the gas-phase reaction SeH(NHMe) → SeH + NHMe was studied in PBE0-D3(BJ), where its R(Se-N_LG) in the reactant, LG = leaving group equals 1.837 Å, its total Wiberg-Mayer bond order to the leaving ligand equals 0.98, its relaxed force constant (1/compliance constant) of the scissile bond equals 287 N/m, its Σq_Bader over the atoms of the leaving ligand, reactant state equals -0.32 e and its electronic dissociation energy to unrelaxed fragments equals 244 kJ mol⁻¹.
the gas-phase reaction SeMe(NEtMe) → SeMe + NEtMe was studied in PBE0-D3(BJ), where its R(Se-N_LG) in the reactant, LG = leaving group equals 1.843 Å, its total Wiberg-Mayer bond order to the leaving ligand equals 0.95, its relaxed force constant (1/compliance constant) of the scissile bond equals 276 N/m, its Σq_Bader over the atoms of the leaving ligand, reactant state equals -0.34 e and its electronic dissociation energy to unrelaxed fragments equals 222 kJ mol⁻¹.
Within PBE0-D3(BJ), the gas-phase reaction Se(NMe2) → Se + NMe2 is found to have a R(Se-N_LG) in the reactant, LG = leaving group of 1.782 Å, a total Wiberg-Mayer bond order to the leaving ligand of 1.29, a relaxed force constant (1/compliance constant) of the scissile bond of 443 N/m, a Σq_Bader over the atoms of the leaving ligand, reactant state of -0.21 e and an electronic dissociation energy to unrelaxed fragments of 268 kJ mol⁻¹.